Ni3Si (Pm-3m), interstitial B, under 1 bar each of B2H6 and H2, if no compound forms by PBEsol on rescaled r2SCAN geometries (remark: not checked against measurements; beyond the dilute limit, so only a formal value) → log10 of the solubility in B atoms per host atom (400 °C) -0.9, log10 of the solubility in B atoms per host atom (800 °C) 1.1
Ir (Fm-3m), interstitial B, under 1 bar each of B2H6 and H2, if no compound forms by r2SCAN+rVV10 on rescaled r2SCAN geometries (remark: the same calculation in r2SCAN missed its lab check on heats of solution; beyond the dilute limit, so only a formal value) → log10 of the solubility in B atoms per host atom (400 °C) -1.4, log10 of the solubility in B atoms per host atom (800 °C) 1.1
Al (Fm-3m, cubic), B(i), in equilibrium with B2H6 and H2 at 1 bar each, compound phases excluded by r2SCAN+rVV10 on rescaled r2SCAN geometries (remark: the same calculation in r2SCAN missed its lab check on heats of solution) → log10 of the solubility in B atoms per host atom (100 °C) -13.3, log10 of the solubility in B atoms per host atom (400 °C) -5.1